Task: estimate the r2SCAN result for the Mössbauer signal from 193Ir nuclei in Hf2MoIr (space group P4/mmm, #123).
Answer: isomeric shift of iridium referred to Ir metal 1.24 mm/s

Q: What does r2SCAN give for the Mössbauer signal from 193Ir nuclei in ThIrIn5 (space group P4/mmm, #123)?
A: The isomeric shift of iridium referred to Ir metal is -0.77 mm/s.

Q: What does r2SCAN give for the Mössbauer signal from 193Ir nuclei in LaCoIr2Ga4 (space group R-3m, #166)?
A: The isomeric shift of iridium referred to Ir metal is 0.04 mm/s.

Q: What does r2SCAN give for the Mössbauer signal from 193Ir nuclei in Hf2CrIr (space group Fm-3m, #225)?
A: The isomeric shift of iridium referred to Ir metal is 1.59 mm/s and the ΔEQ(Ir) is 0.00 mm/s.

Q: What does r2SCAN give for the Mössbauer signal from 193Ir nuclei in Sr3Ir2O9 (space group R-3c, #167)?
A: The isomeric shift of iridium referred to Ir metal is 0.91 mm/s.

Task: estimate the r2SCAN result for the Mössbauer signal from 193Ir nuclei in Ba3ZnIrO6 (space group C2/c, #15).
Answer: isomeric shift of iridium referred to Ir metal -0.81 mm/s

Q: What does r2SCAN give for the Mössbauer signal from 193Ir nuclei in double perovskite Pr2MgIrO6?
A: The isomeric shift of iridium referred to Ir metal is -1.03 mm/s.

Task: estimate the r2SCAN result for the 193Ir Mössbauer spectrum of Hf2Ni2Ir2ZnAl (space group P-4m2).
Answer: isomeric shift of iridium referred to Ir metal 1.42 mm/s

Q: What does r2SCAN give for the Mössbauer signal from 193Ir nuclei in Tl2CaIrO6 (space group P21/c, #14)?
A: The isomeric shift of iridium referred to Ir metal is -0.12 mm/s.

Q: What does r2SCAN give for the 193Ir Mössbauer spectrum of Y2NbIr3 (space group P63/mmc)?
A: The isomeric shift of iridium referred to Ir metal is 1.28 mm/s.

Q: What does r2SCAN give for the 193Ir Mössbauer spectrum of Ir2NiGa (space group Fm-3m)?
A: The isomeric shift of iridium referred to Ir metal is -0.86 mm/s and the ΔEQ(Ir) is 0.00 mm/s.

Q: What does r2SCAN give for the 193Ir Mössbauer spectrum of Ti3IrC (space group Imma)?
A: The isomeric shift of iridium referred to Ir metal is 2.07 mm/s.

Task: estimate the r2SCAN result for the 193Ir Mössbauer spectrum of Mg3Ir2In (space group Cmmm).
Answer: isomeric shift of iridium referred to Ir metal -0.20 mm/s

Task: estimate the r2SCAN result for the Mössbauer signal from 193Ir nuclei in Ba4IrGa (space group C2/c, #15).
Answer: isomeric shift of iridium referred to Ir metal 2.48 mm/s

Task: estimate the r2SCAN result for the 193Ir Mössbauer spectrum of Y2IrAg (space group Fm-3m).
Answer: isomeric shift of iridium referred to Ir metal 1.79 mm/s and ΔEQ(Ir) 0.00 mm/s

Q: What does r2SCAN give for the Mössbauer signal from 193Ir nuclei in Ca6IrAu (space group P-31c, #163)?
A: The isomeric shift of iridium referred to Ir metal is 2.88 mm/s.